Calculated properties

According to HSE06, tetragonal MgRh2NiC [P4/mmm, #123] (biaxial ε_∥ = -1.6%, (110) plane) has a calculated VBM–CBM gap of 0.0 eV. At the PET-OMat-S (machine-learned potential) level, orthorhombic TaPd2 [Immm, #71] (remark: without LO-TO splitting) shows a top zone-centre optical mode of 198 cm^-1. According to PBEsol, orthorhombic La2Pt2O3N [Fmmm, #69] has a DOS near E_F (about ±0.2 eV) of 0.301 states/eV per atom, a G_VRH of 55.07 GPa, a VRH-averaged elastic modulus E of 148.3 GPa, a ν (Hill average) of 0.346, a polycrystalline longitudinal elastic wave velocity v_l of 4.684 km s⁻¹ and a v_t (polycrystal) of 2.271 km s⁻¹. At the HSE06 level, InAu2Sb [P1] shows a volume of 22 Å^3/atom. At the r2SCAN level, In3AlN4 [R3m] shows a minimum optical phonon frequency ω_min at the Γ point (imaginary modes negative) of 64.71 cm^-1. At the r2SCAN level, Sr2MgSb2 [Cmc21] shows a lattice parameter along the a axis of 4.775 Å, a unit cell dimension b of 17.89 Å, a unit cell dimension c of 8.033 Å, a density of 4.290 g/cm^3 and a mean distance to the closest neighbouring atom of 3.053 Å. At the PET-MAD-S 1.6 (machine-learned potential) level, monoclinic Zn2Sn2BiP2As [C2, #5] shows a volume of 26 Å^3/atom. At the LDA level, Ru2Pd4NiPtGe4 [I-42m] (remark: doubtful: it includes the strain energy of another functional's geometry) shows an energy of mixing ΔE_mix (reference states: RuPd2NiGe2 and RuPd2PtGe2, both in space group P-4m2) of 10.52 meV per atom. According to rVV10, InGaBi2S2 [Cm] (+2.25% shear strain between [001] and [010]) has a minimum optical phonon frequency ω_min at the Γ point (imaginary modes negative) of 39.68 cm^-1. At the r2SCAN level, rhombohedral SrIrGe2 [R-3m, #166] (biaxial ε_∥ = +1.5%, (0001) plane) shows a DOS near E_F (about ±0.2 eV) of 0.615 states/eV per atom, a ⟨v_F⟩ of 4.108 10⁵ m/s, an E_strain of 6.492 meV per atom and an average in-plane stress (σ_xx + σ_yy)/2 (tensile > 0) of 3.429 GPa. According to HSE06, Nb2GaC MAX phase [P63/mmc] (-0.75% biaxial strain in the (0001) plane) (remark: without LO-TO splitting) has a top zone-centre optical mode of 670 cm^-1. According to HSE06, rhombohedral BeZn4S4Te [R3m, #160] ([11-20] axis strained uniaxially by -3.6%) has a calculated VBM–CBM gap of 0.8 eV. According to PET-OMat-S (machine-learned potential), orthorhombic Fe5Ir [Cmmm, #65] has a volume of 12 Å^3/atom. At the PBEsol level, NbPt2 [Immm] shows a minimum optical phonon frequency ω_min at the Γ point (imaginary modes negative) of 107.5 cm^-1, an electron-phonon coupling strength λ of 0.377 and an electronic mean free path ℓ at 300 K of 9.158 nm. At the LDA level, cubic Nb3Pd [Pm-3n, #223] shows a volume of 17 Å^3/atom. At the mBEEF level, SrCaSb4 [P-1] (+1% biaxial strain in the (001) plane) (remark: doubtful) shows a DOS near E_F (about ±0.4 eV) of 0.249 states/eV per atom. According to rSCAN, orthorhombic TaAl [Cmmm, #65] has a calculated VBM–CBM gap of 0.0 eV. Experiment gives TaAl (phase not stated) a band gap of 0 eV (metallic, no gap). According to r2SCAN, hexagonal Nb3Co2Ga3 [P-62m, #189] has a minimum optical phonon frequency ω_min at the Γ point (imaginary modes negative) of 125.7 cm^-1. According to PBEsol, orthorhombic BAl3P3As [Pmm2, #25] (remark: doubtful) has an ε(0) of 12. According to PBEsol, cubic LiScNiSi [F-43m, #216] has a direction-averaged hole mass m_h (harmonic mean) of 0.428 mₑ, a G_VRH of 81.78 GPa, a VRH-averaged elastic modulus E of 199.9 GPa, a single-crystal elastic constant C11 of 204.9 GPa and a single-crystal elastic constant C12 of 77.40 GPa. At the PBEsol level, rhombohedral In4Se3 (tetraindium triselenide) [R-3m, #166] shows a ΔE_f of -0.4 eV atom⁻¹. According to rSCAN, cubic PdSi (palladium monosilicide) [P213, #198] (remark: doubtful: it includes the strain energy of another functional's geometry) has a ΔE_f of -0.3 eV atom⁻¹. When PdSi (Pnma) is measured, the formation enthalpy is -57.8 kJ/mol, or -0.3 eV/atom. According to HSE12s, orthorhombic TiNiGe [Pnma, #62] has a calculated VBM–CBM gap of 0.0 eV. At the r2SCAN level, MgZn3Ge4As8 [P1] shows a direction-averaged hole mass m_h (harmonic mean) of 0.138 mₑ, a max. Γ phonon freq. (computed cell) of 316.1 cm^-1 and an energy of mixing ΔE_mix (reference states: ZnGeAs2 and MgGeAs2, both in space group Pna21) of 6.390 meV per atom. According to r2SCAN+D3(BJ), tetragonal Y2AuO2 [I4/mmm, #139] has a ΔE_f of -2.9 eV atom⁻¹. According to SevenNet-0 (machine-learned potential), Cu2CdHfSe2Te2 [Fmm2] (-0.5% biaxial strain in the (001) plane) has a volume of 28 Å^3/atom. At the MACE-MPA-0 (machine-learned potential) level, orthorhombic OsCu5 [Cmmm, #65] (in the OsPt5 lattice) shows a minimum optical phonon frequency ω_min at the Γ point (imaginary modes negative) of 76.53 cm^-1. According to r2SCAN+rVV10, orthorhombic ordered GeS1.5Te0.5 [Pmn21, #31] has a DOS near E_F (about ±0.4 eV) of 0.181 states/eV per atom. At the HSE06 level, tetragonal Ta5Pt2 [I4/mmm, #139] (remark: without LO-TO splitting) shows a top zone-centre optical mode of 179 cm^-1. According to BEEF-vdW, rhombohedral In5NAs3Sb [R3m, #160] has a volume of 29 Å^3/atom. According to r2SCAN, CdZn3S2Te2 [Pm] (remark: without LO-TO splitting) has a top zone-centre optical mode of 295 cm^-1. According to PBEsol, trigonal LaAgCdP2 [P3m1, #156] has a Debye temperature (elastic) of 292.1 K.